Computed values

Ir₃Hf (Pm3̄m, no. 221), r2SCAN structure
functional: HSE06 + Boltzmann transport with a constant mean free path
remark: the same calculation in r2SCAN missed its lab check
1/(e·abs(mean RH)) at 295 K: 2.71 ×10²² cm⁻³
μH/λ at 295 K (mean free path λ in nm): 2.40 cm²/Vs